Simulation summary

## ordered Al$_{1.5}$In$_{0.5}$Se$_{5}$ [P1]
rev-vdW-DF2 results
E$_{form}$: -0.53 eV/atom

## FeRh$_{2}$Ge [I4/mmm]
r2SCAN meta-GGA results
lowest ω$_{opt}$(Γ) (< 0 if imaginary): 102.2 cm-1

## In$_{2}$AlAs$_{3}$ [Pm], Fe$_\text{Al}$ center (site 1 of 2), 1 in 4
r2SCAN meta-GGA results
a-axis length: 7.296 Å
b-axis lattice constant: 4.220 Å
c lattice constant: 10.29 Å
average distance from the dopant site to its 4 nearest neighbors: 2.467 Å
atomic volume change ΔΩ/Ω$_{0}$: -0.142 %

## Nb$_{3}$V$_{3}$GeSi$_{2}$ [P-62m]
SevenNet-l3i5 (machine-learned potential) results
E$_{form}$: -0.49 eV/atom

## K4Au4Se7S [Imm2]
DD-PBE0 results
theoretical E$_{gap}$: 1.76 eV

## ErSeO$_{3}$Cl [Pnma]
HSE06 hybrid DFT results
maximum local spin moment: 2.962 μ_B

## IrNi$_{2}$RuCu$_{2}$ [C2/m]
HSE06 hybrid DFT results
E$_{form}$: 0.20 eV/atom

## anti-PbCl2-type cesium sulfide, neutral Kr$_\text{i}$ center, 48-atom cell, Cs-rich
DFT (PBEsol) results
E$_{form}$: 1.36 eV

## MgCdSSe [Pmc21], (010) surface, 14.4 Å film
DFT (PBEsol) results
conduction band minimum below the vacuum level: 4.39 eV

## AuInSn [P63mc], Zn substituting for Au, 1 in 8
MS-B86bl results
remark: doubtful: it includes the strain energy of another functional's geometry
substitution energy E$_{sub}$: 0.72 eV

## MnNiP [P4/nmm], (001) slab, 11.6 Å film
r2SCAN+rVV10 results
surface energy: 1.37 J/m^2

## Sn5Ge5Si6 [P3m1], Sb substituting for Ge (site 5 of 5), 1 in 15
r2SCAN+D3(BJ) results
substitution energy E$_{sub}$: 0.60 eV

## SrScIn [P4/nmm], (100) slab, 4.9 Å film
r2SCAN meta-GGA results
remark: doubtful: the gap is so narrow that the bands may be crossed or inverted
theoretical E$_{gap}$: 0.06 eV

## LiNbO2 [P63/mmc], Na substituting for Nb, 1 in 8
PBEsol+SOC results
remark: doubtful: the moment doesn't fit the electron count, so bands are partly filled on this k-mesh
cell spin magnetic moment: 1.877 μ_B
maximum local spin moment: 0.383 μ_B
maximum absolute site-resolved orbital moment m$_{orb}$: 0.007 μ_B

## Fe3Co8Ni2 [C2/m]
SevenNet-0 (machine-learned potential) results
E$_{form}$: -0.02 eV/atom

## Y$_{4}$CoCu$_{3}$ [Pmm2], Pd$_\text{Cu}$ center (site 3 of 3), 1 in 12
r2SCAN meta-GGA results
substitution energy E$_{sub}$: -1.40 eV

## Ni2Ge [P63/mmc], Ga substituting for Ge, 1 in 12
optB88-vdW results
mean density of states in a window of roughly ±0.4 eV centred on E$_{F}$: 0.565 states/eV per atom

## Bi3InS6 [Cm], I substituting for S (site 3 of 6), 1 in 18
r2SCAN+D3(BJ) results
theoretical widest band gap in the vicinity of the Fermi level: 1.248 eV
theoretical HOMO-LUMO gap: 0.000 eV

## CaMg$_{6}$In$_{4}$ [P-6m2], neutral v$_\text{Mg}$ center (11-fold site), 33-atom cell
r2SCAN meta-GGA results
remark: doubtful: the cells may differ in a second way, such as a distortion that only some of them made, so their differences needn't come from the stated change
average outward relaxation of the first-neighbor shell around the defect: -0.107 Å
maximum atomic displacement in the host lattice: 0.940 Å

## CaF2-type nickel disilicide, Re$_\text{Si}$ center, 1 in 32
DFT (PBEsol) results
mean density of states in a window of roughly ±0.4 eV centred on E$_{F}$: 0.334 states/eV per atom

## hafnium trisulfide [P2$_{1}$/m], Ru$_\text{S}$ center (site 2 of 3), 16.7% Ru
rVV10 results
remark: doubtful: the moment doesn't fit the electron count, so bands are partly filled on this k-mesh
theoretical HOMO-LUMO gap: 0.000 eV

## MgPb$_{4}$Se$_{5}$ [C2/m], (110) slab, 12.0 Å film
HSEsol results
ionization potential (IP): 5.09 eV

## Ag$_{2}$HgGeS$_{2}$Te$_{2}$ [Fmm2], neutral v$_\text{Hg}$ center, 32-atom cell, from the pure elements
PET-OMAD-S (machine-learned potential) results
E$_{form}$: 0.68 eV

## CaPd$_{2}$PAs [I4mm], (100) slab, 4.2 Å film
r2SCAN+D3(BJ) results
mean density of states in a window of roughly ±0.2 eV centred on E$_{F}$: 0.313 states/eV per atom